DFT results

Crystal	Case	Functional	Result
polar orthorhombic (Pca21) Hf0.5Zr0.5O2 with Be on 3.12% of the cation sites and compensating vacancies on 1.56% of the O sites	clamped to the polar phase's (111) plane at +2% biaxial strain, in its own lowest orientation, one quasi-random Zr16Hf15BeO63 cell	r2SCAN+rVV10	CN_eff(Be) 3.0; d_mean(Be), bond length 1.562 Å; CN_eff(Hf) 6.6; d_mean(Hf), bond length 2.134 Å; CN_eff(Zr) 6.5; d_mean(Zr), bond length 2.150 Å
Be-doped antipolar orthorhombic Pbca HfO2 with 3.12% Be on the cation sites and 1.56% charge-compensating O vacancies on the O sites	0% biaxial strain relative to the polar phase's (001) plane, lowest-energy orientation for this phase, one Hf31BeO63 SQS cell	r2SCAN+rVV10	CN_eff(Be) 3.0; d_mean(Be), bond length 1.576 Å; CN_eff(Hf) 6.7; d_mean(Hf), bond length 2.130 Å; CN_eff(O) 3.3; d_mean(O), bond length 2.104 Å
zinc blende BeO doped with 4.17% Zn on the cation sites	zero stress, one Be46Zn2O48 special quasirandom structure (SQS)	r2SCAN+rVV10	CN_eff(Be) 4.0; d_mean(Be), bond length 1.647 Å; CN_eff(Zn) 4.0; d_mean(Zn), bond length 1.881 Å; CN_eff(O) 3.9; d_mean(O), bond length 1.650 Å